Formula & Space group & Theory & Result \\
\hline
Ir₃La₄ & C2/m & r²SCAN & mean Bader basin volume (La) 26.0 Å³; mean Bader basin volume (Ir) 32.3 Å³ \\
Sc6Sb2P & P-62m & r²SCAN & mean Bader basin volume (Sc) 14.3 Å³; mean Bader basin volume (Sb) 38.6 Å³; mean Bader basin volume (P) 30.7 Å³ \\
SbAsO₄ & P2₁/m & r2SCAN+rVV10 & mean Bader basin volume (Sb) 18.6 Å³; mean Bader basin volume (As) 7.7 Å³; mean Bader basin volume (O) 15.3 Å³ \\
RhNb₂Hf₂ & I4/mmm & r²SCAN & mean Bader basin volume (Hf) 15.4 Å³; mean Bader basin volume (Nb) 19.1 Å³; mean Bader basin volume (Rh) 22.4 Å³ \\
In₂Mn₃F₈ & C2/m & r2SCAN+U+rVV10 & mean Bader basin volume (Mn) 10.1 Å³; mean Bader basin volume (In) 35.4 Å³; mean Bader basin volume (F) 15.9 Å³ \\
CuCaN & C2/c & r²SCAN & mean Bader basin volume (Ca) 13.2 Å³; mean Bader basin volume (Cu) 16.8 Å³; mean Bader basin volume (N) 16.2 Å³ \\
Au2Zn8In & C2/m & r²SCAN & mean Bader basin volume (Au) 22.4 Å³; mean Bader basin volume (Zn) 14.7 Å³; mean Bader basin volume (In) 21.9 Å³ \\
Ni₂Y₅Te & I4/mcm & r²SCAN & mean Bader basin volume (Y) 19.2 Å³; mean Bader basin volume (Ni) 29.1 Å³; mean Bader basin volume (Te) 40.2 Å³ \\
CoV₂Ge & P2₁/m & r²SCAN & mean Bader basin volume (V) 10.6 Å³; mean Bader basin volume (Co) 13.1 Å³; mean Bader basin volume (Ge) 16.5 Å³ \\
UNa₂GeTe₄ & P2/m & r2SCAN+rVV10 & mean Bader basin volume (Na) 10.2 Å³; mean Bader basin volume (U) 22.8 Å³; mean Bader basin volume (Ge) 20.4 Å³; mean Bader basin volume (Te) 45.4 Å³ \\
AlCuLa & Pnma & r²SCAN & mean Bader basin volume (La) 23.2 Å³; mean Bader basin volume (Cu) 22.4 Å³; mean Bader basin volume (Al) 17.4 Å³ \\
Zn₅Hf & Cmmm & r²SCAN & mean Bader basin volume (Hf) 15.0 Å³; mean Bader basin volume (Zn) 15.4 Å³ \\